bare (10-10)-oriented AlN surface, ordered monolayer of the alcohol C10H5F17O (R-OH → RO* + H*, R = 1H,1H,2H,2H-perfluorodecyl, H* on a surface anion), coverage 2.59 molecules nm⁻², 2 per surface cell; optB88-vdW on rev-vdW-DF2 geometries (remark: not checked against measurements); energy of reaction per attached molecule starting from the unfunctionalised substrate and the gas (negative if downhill): -4.48 eV
bare rutile GeO2(110), ordered monolayer of the amine C12H27N (R-NH2 → RNH2*, R = dodecyl), 3.74 molecules per nm², 2 per cell; BEEF-vdW on rev-vdW-DF2 geometries (remark: not checked against measurements; sensitive to the slab's thickness); energy of reaction per attached molecule starting from the unfunctionalised substrate and the gas (negative if downhill): -1.89 eV
bare rutile SnO2(110), ordered monolayer of the carboxylic acid C7H5F9O2 (R-COOH → RCOO* + H*, R = 1H,1H,2H,2H-perfluorohexyl, H* on a surface anion), coverage 3.11 molecules nm⁻², 2 per surface cell; BEEF-vdW on rev-vdW-DF2 geometries (remark: not checked against measurements; sensitive to the slab's thickness); energy of reaction per attached molecule starting from the unfunctionalised substrate and the gas (negative if downhill): -2.43 eV
bare (10-10)-oriented GaN surface, ordered monolayer of the sulfonic acid C12H26O3S (R-SO3H → RSO3* + H*, R = dodecyl, H* on a surface anion), coverage 2.43 molecules nm⁻², 2 per surface cell; r2SCAN+rVV10 on rev-vdW-DF2 geometries (remark: not checked against measurements); energy of reaction per attached molecule starting from the unfunctionalised substrate and the gas (negative if downhill): -4.98 eV
bare Ta(110) substrate, ordered monolayer of the sulfonic acid C18H38O3S (R-SO3H → RSO3* + ½ H2, R = octadecyl), coverage 4.35 molecules nm⁻², 1 per surface cell; r2SCAN+rVV10 on rev-vdW-DF2 geometries (remark: not checked against measurements); energy of reaction per attached molecule starting from the unfunctionalised substrate and the gas (negative if downhill): -4.14 eV; substrate work function before coating: 5.01 eV
bare Co(0001) substrate, ordered monolayer of the carboxylic acid C19H38O2 (R-COOH → RCOO* + ½ H2, R = octadecyl), coverage 3.81 molecules nm⁻², 1 per surface cell; r2SCAN+rVV10 on rev-vdW-DF2 geometries (remark: not checked against measurements); energy of reaction per attached molecule starting from the unfunctionalised substrate and the gas (negative if downhill): -2.54 eV; substrate work function before coating: 5.11 eV
bare Ni(111), ordered monolayer of the sulfonic acid C6H6O3S (R-SO3H → RSO3* + ½ H2, R = phenyl), 4.81 molecules per nm², 2 per cell; BEEF-vdW on rev-vdW-DF2 geometries (remark: not checked against measurements); energy of reaction per attached molecule starting from the unfunctionalised substrate and the gas (negative if downhill): -0.78 eV; substrate work function before coating: 5.28 eV
bare Ti(0001) substrate, ordered monolayer of the amine C18H39N (R-NH2 → RNH2*, R = octadecyl), coverage 4.49 molecules nm⁻², 1 per surface cell; rev-vdW-DF2 (remark: not checked against measurements; r2SCAN+rVV10's magnetism here may be an artefact; without spin, though the layer may be magnetic); energy of reaction per attached molecule starting from the unfunctionalised substrate and the gas (negative if downhill): -2.54 eV; reaction energy per unit area relative to the uncoated surface and gas-phase molecules (negative = favorable): -11.4 eV/nm²